Computed values

Crystal & Symmetry & System & Theory & Remark & γ_surf [J/m^2] \\
\hline
NaAuTe & P63/mmc & (11-22) surface & r²SCAN & - & 0.24 \\
(11-1) ε-vanadium oxyphosphate surface & No. 9 & - & r²SCAN & may be polar & 0.94 \\
(001) orthorhombic Pd3Hf2P3 surface & No. 62 & - & GGA-PBEsol & - & 1.20 \\
(11-21) trigonal Zn4CaO5 surface & No. 156 & - & r²SCAN & - & 0.80 \\